Crystal & Symmetry & Method & Surface energy [J/m²] \\
\hline
ordered Sn0.5Ge0.5(20-1) & #11 & r2SCAN & 0.8 \\